DFT results

Q: What does r2SCAN+rVV10 give for Sr₂Nb₅O₉ in P4/mmm, #123?
A: The shear modulus G is 112 GPa and the Young's modulus is 284 GPa.

Q: What does r2SCAN give for Ag2InGaTe4 in I-4?
A: The theoretical density is 5.84 g/cm^3, the energy above the lowest-energy combination of other phases is 1 meV/atom and the cohesive energy is 2.86 eV atom⁻¹.

Q: What does r2SCAN+rVV10 give for a (203)-oriented InSnBi surface in Pnma, #62?
A: The surface energy per unit area is 0.43 J m⁻².

Q: What does r2SCAN give for a (001)-oriented Ca₅Sn₃O surface in I4/mcm, #140?
A: The surface energy per unit area is 0.76 J m⁻².

Q: What does r2SCAN give for FeIr₅ in Cmmm, #65?
A: The shear modulus G is 192 GPa and the Young's modulus is 482 GPa.

Task: estimate the HSE06+D3 result for Cu7FeV8O32 in C2/m (remark: the magnetic order is undecided).
Answer: net magnetization 0.10 μ_B/atom

Q: What does LDA against the same mixture relaxed again give for V5Al2C3 in R-3m (compare: mixture)?
A: The LDA energy relative to the mixture of competing phases is 1 meV/atom.

Q: What does r2SCAN+U give for SrNi₇Ge₁₂O₃₂ in Cm, #8?
A: The shear modulus G is 62 GPa and the Young's modulus is 165 GPa.